DFT results

compound, space group, case, method, remark, result
Y₅Te (1 1 0), P4/mmm, 10.7 Å film, N12, -, workfunction 2.67 eV
RbInPo, Cmcm, "(001) surface, 5.5 Å film", TM, doubtful: it includes the strain energy of another functional's geometry, surface energy per unit area 0.31 J m-2
HfTiPd, Pnma, -, r²SCAN+rVV10, -, formation enthalpy -0.40 eV atom⁻¹
Sc4Pd5Ag, P4/mmm, -, PET-OMat-S (machine-learned potential), -, V/N 17.8 Å³/atom
Sr₂PdZnAl₆, R3̄, "Pb on the Al site (Pb_{Al}), 1 in 24", DFT (PBEsol), -, energy of substitution 0.81 eV
Y₃PdIn₂Al₃ (101̄0), P6̄2m, 12.3 Å film, r2SCAN meta-GGA, -, average nearest-neighbor distance 2.807 Å; film thickness t from the outermost nuclear positions 10.93 Å; separation of the closest pair of atoms 2.678 Å
Nb8Ge, Fmmm, "(110) surface, 8.3 Å film", DFT (PBEsol), -, workfunction 3.90 eV
Ru3IrNiAl5, P4mm, "Pt substituting for Ni, 1 in 4", r2SCAN meta-GGA, -, D(E) averaged from about 0.4 eV below to about 0.4 eV above E_F 0.459 states/eV per atom
RbTlS, R3m, "Ba on the Rb site (Ba_{Rb}), 1 in 12", HISS, -, calculated widest band gap in the vicinity of the Fermi level 1.554 eV; calculated E_LUMO − E_HOMO 0.596 eV; total magnetic moment per cell 1 μB; maximum local spin moment 0.072 μB
TaIr5, Cmmm, -, BLYP, -, D(E) averaged from about 0.2 eV below to about 0.2 eV above E_F 0.605 states/eV per atom
YMnCo₄, F4̄3m, "Re on the Mn site (Re_{Mn}), 1 in 4", HSE06 hybrid DFT, doubtful, total magnetic moment per cell 44.08 μB
HgZnSe2, I-42d, -, r2SCAN meta-GGA, -, a-axis length 5.947 Å; unit cell dimension c 11.69 Å
Li2LaBiSe4, P2/m, "P substituting for Se (next to 2 Bi, 1 La and 3 Li), 1 in 16", r²SCAN+D3(BJ), -, energy of substitution 2.48 eV
YRuPbSi, P21/m, -, r²SCAN+rVV10, -, V/N 20.7 Å³/atom
Hf3Co2PtGe3, Amm2, -, r2SCAN meta-GGA, -, formation enthalpy -0.71 eV atom⁻¹
ZrSc7Pt4Zn2, C2/m, close pair, HISS, doubtful: it includes the strain energy of another functional's geometry, pair binding energy (negative = bound) 0.007 eV
La5FeAg2, Pbam, -, DFT-LDA, -, D(E) averaged from about 0.4 eV below to about 0.4 eV above E_F 1.167 states/eV per atom
UO2F2, -, "H substituting for F in a sheet, 1 in 14", r2SCAN meta-GGA, -, energy of substitution 4.67 eV
Mn₄RhCo₃, I4/mmm, -, PET-OMat-S (machine-learned potential), -, V/N 12.2 Å³/atom
Ag₃CuAl₂, P3m1, "Zn on the Al site (Zn_{Al}) (site 2 of 2), 1 in 8", OFR2, -, D(E) averaged from about 0.4 eV below to about 0.4 eV above E_F 0.270 states/eV per atom
Zr₂ZnGa₃, R3̄m, "neutral O interstitial (Oᵢ), 24-atom cell, from the pure elements", r²SCAN+rVV10, -, formation energy E_f -1.91 eV
TaW, P1̄, "Zr on the Ta site (Zr_{Ta}) (site 3 of 4), 1 in 16", GAM, -, energy of substitution 0.94 eV
TiVMo2N4, P-6m2, "(11-20) surface, 7.0 Å film", WC, -, D(E) averaged from about 0.2 eV below to about 0.2 eV above E_F 0.564 states/eV per atom
Cr2HfVN4, R3m, "(11-20) surface, 6.0 Å film", DFT (PBEsol), -, surface energy per unit area 2.10 J m-2